DFT results

According to HSE06, TiTa4 (R-3m) ((0001)-plane biaxial strain: -2.4%) has a cell volume per atom of 17.4 A^3/atom.

According to LDA, CdZn5S4Se2 (P3m1) has a cell volume per atom of 20.6 A^3/atom.

According to PBEsol, ZrS2 (I4/m) has a cell volume per atom of 26.3 A^3/atom.

At the r²SCAN-L level, IrRhPt10 (C2/m) shows a cell volume per atom of 15.5 A^3/atom.

According to r²SCAN+rVV10, Ga2Al2BAs5 (R3m) has a cell volume per atom of 20.9 A^3/atom.

According to r²SCAN, ordered SnSi1.5Ge0.5C2 (R3m) (at 6 gigapascals) has a cell volume per atom of 13.9 A^3/atom.

According to PET-OMat-S (machine-learned potential), ordered BaZn0.5Cd0.5 (P4/mmm) has a cell volume per atom of 37.1 A^3/atom.

At the HSE06 level, ordered Cd0.5Hg0.5Sn0.5Ge0.5As2 (I-4) shows a cell volume per atom of 26.9 A^3/atom.